First-principles data

tetragonal antimony oxybromide (SbOBr) (P4/nmm); r²SCAN+D4; net magnetization 0.00 μB/atom
chalcopyrite zinc germanium phosphide; HSE06; calculated minimum direct energy gap 2.04 eV [observed: smallest direct gap = 2.34 eV (chalcopyrite, 298 K, at Gamma)]
rhombohedral europium oxyhydroxide (EuO(OH)) (R3m); r²SCAN+rVV10; mass per unit volume 5.75 g cm⁻³; formation energy ΔEcp relative to the most competing phases 106 meV/atom; E_coh 4.97 eV per atom
tetragonal MnNi3P (P4/nmm); r²SCAN+rVV10; net magnetization 0.00 μB/atom